According to r²SCAN+rVV10, the band of the C-H stretch of CH3 bonded to C (mixed with the antisymmetric C-H stretch of CH2 bonded to C and Zn; one mode per cell) at the reacting site after the step Hf-O-H* + ZnEt2 → Hf-O-ZnEt* + C2H6 (earlier: HfCl4 binds at O-H and loses Cl as HCl, then H2O replaces the grafted group's Cl with OH, releasing HCl (three times)) on α-cristobalite SiO2(101) with 4.9 single silanols per nm² (1.6 nm² cell) (remark: the product may have lower forms) has a mean length of the stretching bonds of 1.095 Å, a Cartesian force constant between the bond's two atoms (along the bond) of 29.4 eV/Å² and a share of the named motion in the band of 60 %.